Simulation summary

CuMn2SbSe4 in Cm, monoclinic by PBEsol -> mean distance between the antimony site and the 5 closest atoms 2.859 Å
TaNbSb2O10 in Pm, monoclinic by r²SCAN -> mean distance between the antimony site and the 5 closest atoms 1.948 Å